Crystal, Space group, System, Functional, δ(Sb) relative to InSb [mm/s], Sb Mössbauer quadrupole coupling constant e²qQ [mm/s], Antimony electric field gradient (V_zz) [×10²¹ V/m²], Quadrupole asymmetry parameter for antimony
Al1 Li3 Sb2, Ibam, recoil-free γ-ray resonance absorption by antimony-121, DFT (r2SCAN), 0.99, 6.13, -14.0, 0.19
Cr1 Sb1 Se1, P21/c, recoil-free γ-ray resonance absorption by antimony-121, DFT (r2SCAN), -0.96, -23.63, 53.9, 0.15
Ba2Pt6GaSb, C2/m, 121Sb Mössbauer spectrum, DFT (r2SCAN), 2.63, 1.99, -4.53, 0.54
As3 La2 Ni4 Sb1, P-4m2, recoil-free γ-ray resonance absorption by antimony-121, DFT (r2SCAN), 0.47, 9.43, -21.5, 0.00
Pd1 Rh1 Sb1 Sn1 Sr1, P4/nmm, recoil-free γ-ray resonance absorption by antimony-121, DFT (r2SCAN), 1.38, -0.27, 0.62, 0.00
As3 Sb1, R3m, recoil-free γ-ray resonance absorption by antimony-121, r2SCAN+rVV10, -2.82, 4.03, -9.20, 0.00
Ag12 S13 Sb4, I-43m, recoil-free γ-ray resonance absorption by antimony-121, DFT (r2SCAN), -3.05, 10.93, -24.9, 0.00
Bi2 Ca3 Li3 Sb1, P-62m, recoil-free γ-ray resonance absorption by antimony-121, r2SCAN+rVV10, 1.65, 1.08, -2.47, 0.00
Zr2GeSb, R-3m, 121Sb Mössbauer spectrum, DFT (r2SCAN), 1.49, 1.01, -2.31, 0.00
Mn1 Pt7 Sb2, I4/mmm, recoil-free γ-ray resonance absorption by antimony-121, DFT (r2SCAN), 2.17, 1.58, -3.60, 0.00
BaPdSb, I41md, 121Sb Mössbauer spectrum, r2SCAN+rVV10, 1.06, 3.63, -8.28, 0.33
NdZnSbO, P4/nmm, 121Sb Mössbauer spectrum, DFT (r2SCAN), 0.86, -1.81, 4.14, 0.00